{"formula": "MgZnO2", "sg": "Cmmm", "case": "(100) surface, 11.6 Å film", "xc": "PBE", "work function φ [eV]": 5.31}
{"formula": "titanium monosilicide", "case": "(010)-cut slab, approximately 10 Å thick, with Hf on the outermost Ti sites", "xc": "LDA", "work function φ [eV]": 3.72}